Calculated properties

- C substituting for Si at the Σ3 (111)[1-10] symmetric tilt grain boundary in diamond-cubic Si, charge 0, one solute atom per 1.16 nm²: DFT (r2SCAN) (remark: not checked against measurements) E_seg,min (from a bulk Si substitutional site, negative if bound) 0.16 eV